First-principles data

- Sn-on-Ru substitutional defect at a CsCl-type RuAl Σ5 (310)[001] symmetric tilt CSL boundary, GB solute coverage = 1.18 atoms nm⁻²: DFT (r2SCAN) (remark: not checked against measurements) segregation energy relative to the equivalent site in bulk RuAl (negative if bound), most stable site -0.87 eV